Calculated properties

Q: What does r²SCAN give for Hf2CuGe (#11)?
A: The elastic Debye temperature is 324.2 K.